monoclinic LuInI$_{6}$ (No. 5), 2D sheet, 2-layer stack | rev-vdW-DF2 (remark: doubtful) | hole effective mass (harmonic mean over directions): 0.571 m_0
monoclinic Al$_{3}$GaS$_{4}$I$_{4}$ (No. 8) | HSE06+D3(BJ) | hole effective mass (harmonic mean over directions): 0.720 m_0 | G$_{Hill}$: 14.14 GPa | VRH Young's modulus: 34.82 GPa | maximum zone-centre phonon frequency ω$_{max}$ of the modelled cell: 452.6 1/cm | enthalpy of mixing ΔH$_{mix}$ from the Pmn21 end members GaSI and AlSI: 0.429 meV per atom | polycrystalline Poisson's ratio ν (Hill average): 0.231
AlInGa4SeS5 (Cm) | rev-vdW-DF2 | hole effective mass (harmonic mean over directions): 0.353 m_0 | enthalpy of mixing ΔH$_{mix}$ from the Cm end members In$_{2}$Ga$_{4}$SeS$_{5}$ and Al$_{2}$Ga$_{4}$SeS$_{5}$: -0.464 meV per atom
orthorhombic Zr$_{3}$Pd$_{3}$GeSi$_{2}$ (No. 44) | optPBE-vdW | hole effective mass (harmonic mean over directions): 0.567 m_0 | median optical transition energy: 2.842 eV
trigonal CsGeSbBr$_{6}$ (No. 149) | DFT-PBEsol (remark: doubtful) | hole effective mass (harmonic mean over directions): 4.954 m_0
AgBSe2 (P-1), sheet, 1 layer | DFT (LDA) | hole effective mass (harmonic mean over directions): 1.889 m_0
monoclinic Mg$_{2}$NiBr$_{6}$ (No. 12), 2D sheet, 2-layer stack | r²SCAN+rVV10 | hole effective mass (harmonic mean over directions): 0.813 m_0 | largest on-site spin moment: 1.552 μB
orthorhombic NaLiH$_{2}$Se$_{2}$ (No. 34) | DFT-PBEsol (remark: doubtful) | hole effective mass (harmonic mean over directions): 0.942 m_0
Hf2RuPdBi2 (I-42d) | v2-sregTM | hole effective mass (harmonic mean over directions): 0.317 m_0
zincblende beryllium selenide | SCAN | hole effective mass (harmonic mean over directions): 0.367 m_0
monoclinic PbMnBr$_{4}$ (No. 10) | DFT (LDA) (remark: doubtful) | hole effective mass (harmonic mean over directions): 1.522 m_0
tetragonal CsNiC$_{2}$N$_{2}$Br (No. 139) | DFT-PBEsol | hole effective mass (harmonic mean over directions): 0.994 m_0 | G$_{Hill}$: 16.34 GPa | VRH Young's modulus: 42.98 GPa | C11: 113.4 GPa | C12: 78.17 GPa | C13: 8.03 GPa
tetragonal RbKCaH$_{4}$ (No. 107) | HSE12s (remark: doubtful) | hole effective mass (harmonic mean over directions): 2.170 m_0
tetragonal silicon(IV) selenide (No. 115), 2D sheet, 1L | rSCAN | hole effective mass (harmonic mean over directions): 0.522 m_0
monoclinic Mg$_{2}$CdHgSeTe$_{3}$ (No. 6) | DFT-PBEsol | hole effective mass (harmonic mean over directions): 0.302 m_0 | G$_{Hill}$: 12.60 GPa | VRH Young's modulus: 34.27 GPa | maximum zone-centre phonon frequency ω$_{max}$ of the modelled cell: 259.1 1/cm | enthalpy of mixing ΔH$_{mix}$ from the Pm end members Mg$_{2}$Cd$_{2}$SeTe$_{3}$ and Mg$_{2}$Hg$_{2}$SeTe$_{3}$: 0.397 meV per atom | polycrystalline Poisson's ratio ν (Hill average): 0.360
Mg5S3TeSe (Imm2) | DFT-PBEsol | hole effective mass (harmonic mean over directions): 0.387 m_0 | G$_{Hill}$: 45.29 GPa | VRH Young's modulus: 110.9 GPa | maximum zone-centre phonon frequency ω$_{max}$ of the modelled cell: 335.1 1/cm | enthalpy of mixing ΔH$_{mix}$ from the Immm end members Mg$_{5}$S$_{3}$Se$_{2}$ and Mg$_{5}$S$_{3}$Te$_{2}$: 11.73 meV per atom | polycrystalline Poisson's ratio ν (Hill average): 0.224
AgSeSTaO7 (Ama2) | rev-vdW-DF2 (remark: doubtful) | hole effective mass (harmonic mean over directions): 4.063 m_0
monoclinic rhodium tribromide (No. 12), 2D sheet, 3-layer stack | r²SCAN+D3(BJ) (remark: doubtful) | hole effective mass (harmonic mean over directions): 1.533 m_0
triclinic SnGeSe$_{2}$S$_{2}$ (No. 1) | rev-vdW-DF2 | hole effective mass (harmonic mean over directions): 0.467 m_0 | enthalpy of mixing ΔH$_{mix}$ from the Pc end members GeSeS and SnSeS: 0.893 meV per atom
rhombohedral BiSbIn$_{2}$O$_{6}$ (No. 146) | DFT-PBEsol | hole effective mass (harmonic mean over directions): 1.997 m_0 | enthalpy of mixing ΔH$_{mix}$ from the R3c end members BiInO$_{3}$ and SbInO$_{3}$: 8.950 meV per atom
monoclinic lanthanum yttriate (No. 12) | hybrid DFT (HSE06) (remark: doubtful) | hole effective mass (harmonic mean over directions): 1.883 m_0
rhombohedral NaAgF$_{2}$ (No. 166) | DFT (LDA) (remark: doubtful) | hole effective mass (harmonic mean over directions): 1.343 m_0
monoclinic CaZnTeO$_{5}$ (No. 15) | HISS+SOC (remark: doubtful) | hole effective mass (harmonic mean over directions): 1.867 m_0
orthorhombic Mg$_{2}$ZnS$_{2}$Se (No. 36) | DFT-PBEsol | hole effective mass (harmonic mean over directions): 0.579 m_0 | G$_{Hill}$: 20.17 GPa | VRH Young's modulus: 54.40 GPa | polycrystalline Poisson's ratio ν (Hill average): 0.348 | speed of sound (longitudinal, polycrystalline): 5.240 km s⁻¹